Within TM, the (100) surface of D022 NbAl3 (I4/mmm) (3.8 Å film) is found to have a near-Fermi-level density of states (DOS, window half-width ≈ 0.2 eV) of 0.917 states/eV per atom.
Within r2SCAN, the P_Se defect (site 3 of 3) in monoclinic La6GeSe5 (C2/m) (site fraction 1/15) is found to have a lattice constant a of 7.525 Å, a length of lattice vector b of 13.03 Å, a unit-cell parameter c of 7.522 Å, a doped-site bond distance d_avg, averaged over the 6 nearest neighbours of 2.996 Å and a relative variation of the volume per atom of -0.136 %.
trigonal PbMn2O6 (P-31m) was studied in HSE12s (remark: not the ground state), where its maximum site-projected spin moment equals 2.794 Bohr magnetons.
Within HSEsol, the (110) surface plane of orthorhombic MgNiSi (Pnma) (10.1 Å thick) is found to have a calculated energy band gap of 0.00 eV.
Sb substituting for Hg (next to 2 Se and 2 Te) in Hg3ZnSeTe3 (Pmm2) (1 in 12) was studied in r2SCAN-L, where its calculated widest gap in the density of states around EF equals 0.498 eV and its calculated E_gap (HOMO-LUMO) equals 0.000 eV.
Within r2SCAN+rVV10, the Al_Sn defect (site 1 of 3) in trigonal Sn3PtS4Se4 (P3m1) (site fraction 1/9) is found to have a lattice constant a of 3.696 Å, a unit-cell parameter c of 23.07 Å, a doped-site bond distance d_avg, averaged over the 6 nearest neighbours of 2.565 Å and a relative variation of the volume per atom of -2.513 %.
Within HSE06, tetragonal SrPtAgGa2 (P4/nmm) (remark: doubtful: it includes the strain energy of another functional's geometry) is found to have an E_form of -0.65 eV atom⁻¹.
tetragonal Mg2CoIrSn2 (P-4m2) was studied in PBEsol, where its cell volume per atom equals 18.5 Å³/atom.
The Ca_Ag⁰ defect in cubic CaAgZn4 (F-43m) (24 atoms/cell) was studied in PBEsol, where its near-Fermi-level density of states (DOS, window half-width ≈ 0.4 eV) equals 0.374 states/eV per atom.
The (100) surface plane of tetragonal In2AlPAs2 (I-4m2) (6.2 Å thick) was studied in LDA, where its IP equals 5.24 eV.
The C_N defect (site 1 of 4) in monoclinic Y3Sc5N8 (C2/m) (site fraction 1/16) was studied in PBEsol, where its substitutional energy equals 4.08 eV.
Within PBEsol, the (11-20) surface plane of rhombohedral Sc4Zn3Al (R-3m) (9.4 Å thick) is found to have a near-Fermi-level density of states (DOS, window half-width ≈ 0.2 eV) of 1.126 states/eV per atom.
Within BEEF-vdW, the (010) surface of Ba2BiSbO6 (C2/m) (12.0 Å film) is found to have an IP of 5.39 eV.
Within r2SCAN, Sc3Ru3BP2 (P-62m) is found to have a lattice constant a of 6.565 Å and a unit-cell parameter c of 3.402 Å.
monoclinic CoAu5In2 (Pm) was studied in HSE06, where its near-Fermi-level density of states (DOS, window half-width ≈ 0.4 eV) equals 0.254 states/eV per atom, its spin polarization ratio near the Fermi energy equals -2.14 % and its maximum site-projected spin moment equals 1.998 Bohr magnetons.
The C_O defect (5-fold site) in tetragonal Ti4O5 (I4/m) (site fraction 1/20) was studied in GFN1-xTB (tight binding), where its near-Fermi-level density of states (DOS, window half-width ≈ 0.4 eV) equals 2.017 states/eV per atom.